crystal; case; theory; internuclear distance of the scissile Si–Si bond to the leaving group [angstrom]
the intermediate in the aqueous oxidation of the Si-Si bond of SiH2(OH)-SiH3 (a cluster model of silicon) by peracetic acid with HF; "3 further explicit waters, etchant at 1 mol/L, its parts already together, multistep oxidation; at this point: adduct"; B3LYP-D4/C-PCM; 2.364